Calculated properties

HSE06 on r2SCAN geometries run on a-InGaZnO₄ at a low density of 4.75 g/cm³, Zn atom (bonded to 3 O; to 4 O without the defect; 2.31 Å from the defect) at an O vacancy holding one H (charge -1; as H on metal; the missing O was bonded to 1 In and 3 Zn; nearest metals Zn at 1.7 Å, In at 2.0 Å, Zn at 2.3 Å, Zn at 3.1 Å and Zn at 3.2 Å) (remark: such values missed their lab check; a learned potential made the glass; it may ionize in a larger cell; metals trap two of the electrons, and in HSE06 such forms are almost never as stable as charge +1; the sign means little, as η is near 1) finished: electric quadrupole interaction constant C_Q(⁶⁷Zn) = -43.5 MHz